InBr2Cl (space group C2) by HSE06+D3 -> volumetric mass density 4.147 g/cm^3, mean nearest-neighbour distance 2.611 Å, lattice constant a 6.628 Å, unit cell dimension b 11.66 Å, cell parameter along the c axis 6.730 Å, angle β between the conventional lattice vectors a and c 107.3 °
InGaNAs (space group Pm) by TM -> average DOS within approximately ±0.2 eV of the Fermi level 0.178 states/eV per atom
Be2Zn4S2TeSe3 (space group C2) by SevenNet-l3i5+D3(BJ) (machine-learned potential) -> Hill shear modulus 27.73 GPa, E_VRH 73.75 GPa, Poisson's ratio (Hill) 0.330, isotropic aggregate VP 4.787 km s⁻¹, transverse wave speed cT in a polycrystalline solid 2.412 km s⁻¹, Debye temperature from elastic wave velocities 293.9 K
ZrNbVW (space group F-43m) by HSE06 -> average DOS within approximately ±0.2 eV of the Fermi level 1.131 states/eV per atom, average Fermi velocity 4.967 10⁵ m/s
Ag2CdSiSeTe3 (space group Cm), -3.6% biaxial strain in the (100) plane, other dimensions held by PBEsol -> computed band gap 0.5 eV
Ga4NP2Sb (space group P3m1) by vdW-DF2 (remark: doubtful: it includes the strain energy of another functional's geometry) -> ΔHf 0.0 eV atom⁻¹
Cu2PbSeTe2 (space group Cmc21) by BEEF-vdW -> average DOS within approximately ±0.4 eV of the Fermi level 0.663 states/eV per atom
Si7C (space group Amm2), -2% biaxial strain in the (010) plane by PBEsol -> average DOS within approximately ±0.2 eV of the Fermi level 0.139 states/eV per atom, strain energy per atom 7.942 meV per atom, mean biaxial stress (tension positive) -3.552 GPa